{"formula": "TiAlN2", "sg": "No. 141", "case": "He interstitial defect (He(i)), in a 1 bar helium atmosphere, barring compound formation", "xc": "r2SCAN", "remark": "not checked against measurements", "log₁₀ solubility of He (He/host atomic ratio) at 100 °C": -77.8, "log₁₀ solubility of He (He/host atomic ratio) at 400 °C": -46.0, "log₁₀ solubility of He (He/host atomic ratio) at 800 °C": -31.3}